Simulation summary

Within r2SCAN meta-GGA, La2OsAl3 [R-3m] is found to have a formation energy of -0.43 eV/atom.
Within r²SCAN+rVV10, B2SO6 [Ibam] is found to have a formation energy of -1.97 eV/atom.
CaCo2O4 [P2/m] was studied in r²SCAN+U, where its formation energy equals -1.80 eV/atom.
Rh3Ga2Pb [P6/mmm] was studied in r²SCAN+rVV10, where its formation energy equals -0.44 eV/atom.
RbNaMg2F6 [I4mm] was studied in DFT (PBEsol), where its formation energy equals -3.22 eV/atom.
NaLi5Sn2 [P4/mmm] was studied in r2SCAN meta-GGA, where its formation energy equals -0.37 eV/atom.
Within r2SCAN meta-GGA, KAlS2 [R-3m] is found to have a formation energy of -1.36 eV/atom.
Within DFT (PBEsol), Cs7AuC58 [P2/m] is found to have a formation energy of -0.05 eV/atom.
Within r²SCAN+rVV10, SrMg5SbAs3 [P3m1] is found to have a formation energy of -0.87 eV/atom.
Ba3SnO3Te [P63mc] was studied in r2SCAN meta-GGA, where its formation energy equals -2.30 eV/atom.
BaPtSn [P-6m2] was studied in DFT (PBEsol), where its formation energy equals -0.73 eV/atom.
Li2NiSi [R-3m] was studied in r2SCAN meta-GGA, where its formation energy equals -0.38 eV/atom.
Within r2SCAN meta-GGA, K4LiNb3O10 [Cm] is found to have a formation energy of -2.54 eV/atom.
Within r²SCAN+rVV10, BaHSI [R3m] is found to have a formation energy of -1.45 eV/atom.
Within r2SCAN meta-GGA, KCuBeCl4 [I-4] is found to have a formation energy of -1.53 eV/atom.
Within r2SCAN meta-GGA, Ba5H2S2I4 [Cmcm] is found to have a formation energy of -1.76 eV/atom.